DFT results

Q: What does ωB97M-V//PBE0-D3(BJ) give for gaseous [Cu(OAc)]2?
A: The ground-state spin multiplicity is 1.

Task: estimate the r2SCAN-D4//ωB97X-D3(BJ) result for the reactant complex (RC) for the ligand-exchange reaction TaBr5 + AlH(CH3)2 → TaHBr4 + Al(CH3)2Br in the gas phase (singlet) (remark: not checked against measurements).
Answer: enthalpy at 298 K relative to the separated reactants -63.4 kJ/mol

Q: What does r2SCAN+rVV10 give for a free-standing (01-12) film of 8 cation layers cut from α (corundum, R-3c) Al2O3 (indexed on a 4.8 × 4.8 × 13.0 Å cell, with 1 × (O added as a peroxide) on each face per 24 Å² cell) (remark: not checked against measurements)?
A: The change from the bulk in the spacing between cation layers 1 and 2 (counted from the surface, mean of both faces) is -2.2 %, the change from the bulk in the spacing between cation layers 2 and 3 (counted from the surface, mean of both faces) is 0.9 %, the change from the bulk in the spacing between cation layers 3 and 4 (counted from the surface, mean of both faces) is -0.3 % and the change from the bulk in the spacing between cation layers 4 and 5 (counted from the surface, mean of both faces) is 0.0 %.

Task: estimate the RPBE//rev-vdW-DF2 result for an adlayer of NO on Ni/Si-terminated NiSi(010) (axes b < a < c) (1.16 nm² cell) (remark: not checked against measurements; the surface itself rearranges; at best metastable in rev-vdW-DF2; a forced packing, past saturation).
Answer: mean adsorption energy per adsorbate (negative if bound) (14.7 per nm²) -0.60 eV

Task: estimate the HSE06 on r2SCAN geometries result for an O atom (bonded to 1 In and 3 Zn at 1.98 to 2.11 Å) in amorphous In-Zn-O with In:Zn = 1:5 (defect-free, quenched sample 2) (remark: such values missed their lab check; a learned potential made the glass).
Answer: quadrupole coupling C_Q of ¹⁷O -2.69 MHz

Q: What does PBE0-D3(BJ) give for the gas-phase reaction W(PF3)6 → W(PF3)5 + PF3 (remark: this method missed its lab check)?
A: The bond dissociation enthalpy at 298 K is 214.1 kJ/mol and the reaction entropy at 298 K and 1 bar is 209 J/(mol K).

Task: estimate the r²SCAN result for interstitial S in TiSi2 (Fddd) (most stable site, S takes a site of Si and pushes that atom out, S next to 5 Ti and 4 Si, host Si displaced off the lattice sites) (remark: rough, from a coarse k-mesh).
Answer: relaxation volume 17.0 Å³

Q: What does r²SCAN give for an aluminum antisite on the lithium site (Al_{Li}) in cubic Al3 Li1 (No. 221)?
A: The relaxation volume (108-site supercell) is 0.8 Å³ and the Bader charge of the antisite Al atom is 0.16 e.